Calculated properties

compound; symmetry; theory; remark; result
Sc4AgGa3; P4/mmm; DFT (r2SCAN); -; "principal component of the electric field gradient at the scandium site 0.29 ×10²¹ V/m²; EFG asymmetry parameter η at the Sc site 0.50; unsigned quadrupole coupling constant (QCC) of Sc 1.54 MHz; Sc NQR frequency ν_NQR (highest line) 0.322 MHz; principal component of the electric field gradient at the silver site 0.06 ×10²¹ V/m²; EFG asymmetry parameter η at the Ag site 0.00"
Na2Zn3SnAs4; Cm; DFT (r2SCAN); -; "Zn 3d electron count per atom (filled states) 10; occupied Zn 3d band centre relative to E_F -7.35 eV; Sn 5s electron count per atom (filled states) 1.3; occupied Sn 5s band centre relative to E_F -8.42 eV; Sn 5p electron count per atom (filled states) 2.3; As 4s electron count per atom (filled states) 1.7"
Cs3WS4; Pnma; r2SCAN+rVV10; -; "mean Bader charge on cesium atoms 0.81 e; mean Bader charge on tungsten atoms 1.67 e; mean Bader charge on sulfur atoms -1.02 e"
C26H10F2N4Se2; P-1; r2SCAN+rVV10; -; "stiffness coefficient c11 23.1 GPa; stiffness coefficient c12 6.7 GPa; stiffness coefficient c13 4.8 GPa; stiffness coefficient c22 26.0 GPa; stiffness coefficient c23 12.4 GPa; stiffness coefficient c33 37.0 GPa"
WMo2MnB4; Amm2; DFT (r2SCAN); -; "principal component of the electric field gradient at the tungsten site -8.22 ×10²¹ V/m²; EFG asymmetry parameter η at the W site 0.41; principal component of the electric field gradient at the molybdenum site 2.48 ×10²¹ V/m²; EFG asymmetry parameter η at the Mo site 0.95; unsigned quadrupole coupling constant (QCC) of Mo 1.32 MHz; Mo NQR frequency ν_NQR (highest line) 0.351 MHz"
Li3CaCrN3; R-3; DFT (r2SCAN); -; "mean Bader atomic volume of lithium 3.0 Å³; mean Bader atomic volume of calcium 12.4 Å³; mean Bader atomic volume of chromium 10.0 Å³; mean Bader atomic volume of nitrogen 18.3 Å³"
Ti4O3F9; C2; r2SCAN+U; -; "m_e* (DOS) 1.9 m_e; conduction-band effective DOS at 300 K 6.4e+19 cm^-3; E(next same-spin CB) − E(lowest CB) 0.00 eV; energy separation to the opposite-spin conduction band minimum 0.27 eV; effective mass (holes) 3.4 m_e; density of states effective mass of holes 2.6 m_e"
CaAg3F6; Cmmm; r2SCAN shifted to the HSE06 gap; -; "RI at 589 nm (along a) 0.54; refractive index n_b at 589 nm 1.56; c-axis refractive index at 589 nm 1.06"
Y2Rh5SnSi2; P4/mbm; DFT (r2SCAN); -; density of states at the Fermi level with spin-orbit coupling 0.44 per eV per atom
C4H4CdCl2N6; C2/c; r2SCAN+rVV10; -; "Pugh's ratio B/G 2.41; longitudinal speed of sound 3.42 km s⁻¹; shear-wave speed c_s 1.77 km s⁻¹; mean acoustic wave velocity 1.98 km s⁻¹; Debye temperature θ_D 251 K; minimal lattice thermal conductivity (k_min) 0.70 W/mK"
Rb7EuFe6O2(PO4)8; P-1; r2SCAN+U; -; E_f -2.41 eV per atom
C14H30CoN2O16; P-1; r2SCAN+U+rVV10; -; "mean Bader charge on nitrogen atoms -1.13 e; mean Bader charge on hydrogen atoms 0.44 e; mean Bader charge on cobalt atoms 1.47 e; mean Bader charge on carbon atoms 0.57 e; mean Bader charge on oxygen atoms -1.26 e"
MnZr6I12; R-3; r2SCAN+rVV10; -; cell volume per atom 33.7 Å3/atom
SrLaO2I; Cmcm; r2SCAN+rVV10; -; energy spacing of the two uppermost valence bands 0.00 eV
Yb4Rh7Ge6; Im-3m; DFT (r2SCAN); -; net magnetic moment μ 0.06 μB per atom
Hf3AlN; Cmcm; DFT (r2SCAN); -; "stiffness coefficient c44 96.2 GPa; stiffness coefficient c55 128 GPa; stiffness coefficient c66 148 GPa"
Sc3AlO; Pm-3m; DFT (r2SCAN); -; "absorptive part of the interband relative permittivity at 3 eV 11; absorptive part of the interband relative permittivity at 5 eV 6.9"
RbIrSe2; P-3m1; r2SCAN+rVV10; -; "distance to the convex hull 0.0 meV per atom; cohesive energy per atom 4.19 eV per atom; theoretical density 7.53 g cm⁻³; SOC-corrected formation energy -0.734 eV per atom"
Ba2Au4InSn3; P-4m2; DFT (r2SCAN); -; density of states at the Fermi level 0.43 per eV per atom
CaPdAg; Imma; DFT (r2SCAN); -; "Pd 4d electron count per atom (filled states) 9.6; occupied Pd 4d band centre relative to E_F -2.72 eV; Ag 4d electron count per atom (filled states) 9.9; occupied Ag 4d band centre relative to E_F -5.15 eV"
Ba3Ca12Mg; P4/mmm; DFT (r2SCAN); -; "Ca–Ca nearest-neighbor distance 3.61 angstrom; shortest Ca–Mg bond length 3.61 angstrom; shortest Ba–Ca bond length 3.99 angstrom"
Mg5Ga2; Ibam; DFT (r2SCAN); -; "R at λ = 450 nm 78 %; R at λ = 550 nm 76 %; R at λ = 633 nm 76 %; R at λ = 650 nm 76 %"
MgHgCd2S4; I-42m; r2SCAN+rVV10; -; "elastic shear modulus 16.4 GPa; tensile modulus 45.2 GPa; Poisson coefficient 0.38; theoretical density 4.90 g cm⁻³; modulus of hydrostatic compression 62.0 GPa; universal anisotropy index A^U 1.4"
EuIr4B4; P42/n; DFT (r2SCAN); -; "L* 74; CIE a* -2; b* coordinate in CIELAB colour space 2; C* 3"
HoH2Br; R-3m; r2SCAN+rVV10; -; E_f -1.28 eV per atom
MgRuO4; Pnc2; DFT (r2SCAN); -; theoretical density 4.97 g cm⁻³
AgNiCo2F8; Cmmm; r2SCAN+U; elastically unstable; theoretical density 4.96 g cm⁻³
Mg2InMoO6; P1; r2SCAN+U; -; "effective electron mass at 7° to the a* axis 1.2 m_e; effective electron mass at 2° to the c direction 1.8 m_e; electron effective mass at 13° from the normal to the ac plane 2.1 m_e"
RbSrBeBr5; C2/c; r2SCAN+rVV10; -; energy spacing of the two uppermost valence bands 0.00 eV
TeSe2O6; P21/c; DFT (r2SCAN); -; "band-gap shift per unit pressure -85.4 meV/GPa; calculated derivative of the band gap with respect to ln V 2.30 eV; calculated logarithmic volume derivative of the minimum direct bandgap 0.47 eV; modulus of hydrostatic compression 27.0 GPa"
La8AuZn2; C2/m; DFT (r2SCAN); -; "mean Bader charge on lanthanum atoms 0.66 e; mean Bader charge on gold atoms -2.04 e; mean Bader charge on zinc atoms -1.61 e"
Sc4RhCu2Zn; R-3m; DFT (r2SCAN); -; "Sc 3d electron count per atom (filled states) 1.9; occupied Sc 3d band centre relative to E_F -1.95 eV; Rh 4d electron count per atom (filled states) 8.4; occupied Rh 4d band centre relative to E_F -2.81 eV; Cu 3d electron count per atom (filled states) 9.7; occupied Cu 3d band centre relative to E_F -3.28 eV"